Computed values

Crystal & Space group & Theory & Computed band gap [eV] \\
\hline
V5C4P & P-6m2, #187 & GGA-PBE & 0.00 \\
BiInO3 (bismuth indate) & R-3, #148 & r2SCAN+rVV10 & 2.71 \\